First-principles data

Crystal; Symmetry; Case; Functional; Remark; Result
PuSF; P4/nmm; -; PBEsol+U; -; net magnetic moment 1.7 μB per atom
Ta2PdSe6; No. 12; -; r2SCAN+rVV10; -; density of states within about 0.4 eV of the Fermi level 0.151 states/eV per atom
MoNiAu2; No. 99; -; HSE06; -; "density of states within about 0.2 eV of the Fermi level 0.559 states/eV per atom; mean Fermi velocity 4.982 10⁵ m/s"
Y2ScGe2; No. 127; (100) surface plane, 7.3 Å thick; LDA; -; work function 3.3 eV
BaAgBi; P63/mmc; P substituting for Bi, 1 in 8; SOGGA; -; calculated gap between filled and empty levels 0.000 eV
Y2ScZr3N6; C2/m; neutral N vacancy (site 2 of 2), 36-atom cell; r2SCAN; -; density of states within about 0.4 eV of the Fermi level 0.240 states/eV per atom
Ti3GeN2; No. 194; As substituting for N (AsN), substituted fraction x = 1/16; PBEsol; -; substitution energy 5.2 eV
Sc2InN3; Pmmm; neutral Sc-on-In antisite, 48-atom cell; PBEsol; -; "calculated widest gap near the Fermi level 0.720 eV; calculated gap between filled and empty levels 0.720 eV"
AuHf; No. 129; neutral H interstitial defect (H_i), 32 atoms per supercell, pure elements as reference; PBEsol; -; formation energy -0.9 eV
Sc4RhPd2Ag; No. 166; (10-10) surface plane, 5.3 Å thick; SevenNet-0 (machine-learned potential); -; surface energy 1.1 J/m²
Ca5Al4; No. 12; Si substituting for Al (SiAl) (next to 1 Al), substituted fraction x = 1/16; SG4; doubtful: it includes the strain energy of another functional's geometry; substitution energy -0.9 eV
Ta2W3; No. 166; (11-20) surface plane, 9.0 Å thick; EAM (force field); -; surface energy 2.3 J/m²
In5GaP6; No. 5; (100) surface plane, 6.2 Å thick; LDA; -; electron affinity 4.6 eV
Sc4RhPd2Ga; No. 166; (10-10) surface plane, 4.0 Å thick; r2SCAN; -; "mean distance to the nearest neighbour 2.594 Å; distance between the film's outermost nuclei 2.765 Å; shortest distance between two atoms 2.454 Å"
MoMnFeAl; No. 216; (110) surface plane, 8.2 Å thick; rMS-RPBEl; -; "density of states within about 0.2 eV of the Fermi level 0.470 states/eV per atom; spin polarisation near the Fermi level -67.06 %; largest spin moment on one atom 3.181 μB"
UCuGa; No. 194; (10-10) surface plane, 4.0 Å thick; r2SCAN; doubtful: it includes the strain energy of another functional's geometry; surface energy 1.5 J/m²
rhombohedral KNbO3; No. 160; Sc substituting for K (ScK), substituted fraction x = 1/7; r2SCAN; doubtful: the result may have an error that comes from the set-up or the analysis; mean distance from the doped site to its 12 nearest neighbours 2.724 Å
PbHgSSe; P3m1; Ga substituting for Pb, 1 in 9; HSE06; doubtful; substitution energy 0.8 eV
La6GaSb2; No. 189; (10-10) surface plane, 7.4 Å thick; PBEsol; -; surface energy 1.0 J/m²
LiLuTe2; No. 164; (11-20) surface plane, 4.2 Å thick; r2SCAN+D3(BJ)-ATM; -; surface energy 0.5 J/m²
Mg4RhPd2Au; No. 166; neutral missing Au atom (VAu), 32 atoms per supercell, pure elements as reference; rMS-RPBEl; doubtful: it includes the strain energy of another functional's geometry; formation energy 1.4 eV
TaNb2WC3; No. 160; neutral W antisite on the Ta site (WTa), 28 atoms per supercell, pure elements as reference; PBEsol; -; formation energy 0.7 eV
InGaSSe; No. 31; neutral Ga antisite on the In site (GaIn), 32 atoms/cell; LDA; -; "calculated widest gap near the Fermi level 1.062 eV; calculated gap between filled and empty levels 1.062 eV"
ZrFe; No. 221; neutral Fe antisite on the Zr site (FeZr), 32 atoms/cell; r2SCAN; -; "mean outward shift of the defect site's first shell of neighbours -0.083 Å; largest shift of a host atom 0.083 Å"
Ru5Sn7; No. 107; In substituting for Sn (InSn) (site 3 of 3), substituted fraction x = 1/21; HSE06; -; density of states within about 0.4 eV of the Fermi level 0.517 states/eV per atom
beta-Y2Si2O7; -; La substituting for Y (LaY), substituted fraction x = 1/6; r2SCAN; -; "lattice constant a 6.949 Å; lattice constant b 9.039 Å; lattice constant c 4.726 Å; mean distance from the doped site to its 6 nearest neighbours 2.451 Å; change in volume per atom 1.492 %"
K2CdO2; No. 60; (010) surface plane, 12.3 Å thick; HSE06; -; calculated band gap 2.2 eV
Ti3Cu2Ga; P4/mmm; Hg substituting for Ga, 1 in 4; HSE06; doubtful: it includes the strain energy of another functional's geometry; substitution energy 1.4 eV
In3GaAl2N6; No. 5; (100) surface plane, 5.0 Å thick; r2SCAN+D3(BJ); -; electron affinity 4.2 eV
Ba2V3O9; P21; Ge substituting for O (site 7 of 9), 1 in 18; PBEsol+SOC; -; "net spin moment of the cell 2 μB; largest spin moment on one atom 1.499 μB; largest orbital moment on one atom, in size 0.036 μB"
K2SrSnBr6; No. 146; Ga substituting for Sn (GaSn), substituted fraction x = 1/4; r2SCAN; -; "lattice constant a 7.993 Å; lattice constant c 20.16 Å; mean distance from the doped site to its 6 nearest neighbours 2.800 Å; change in volume per atom -2.055 %"
Y2CN2O2; No. 164; (11-20) surface plane, 7.4 Å thick; r2SCAN+rVV10; -; electron affinity 1.3 eV